Calculated properties

Compound & Symmetry & System & Method & ΔE_NH3* (RPBE) [eV] \\
\hline
Ni4Ga4Sn & P4/nmm & (001) surface, slab: large & RPBE & -0.27 \\